DFT results

[DFT-HSE06] AlZnHgSc (F-43m): bulk modulus = 81 GPa
[DFT-PBEsol] MgHg2TeSSe (P21): bulk modulus = 48 GPa